clean copper (111) surface, ordered monolayer of the thiol C10H5F17S (R-SH → RS* + ½ H2, R = 1H,1H,2H,2H-perfluorodecyl) by rev-vdW-DF2 (remark: this kind of calculation missed its lab check; without the metal adatoms that real thiolates bind) => packing density with the lowest energy per molecule among 2.6, 3.04 and 3.64 3.04 molecules/nm²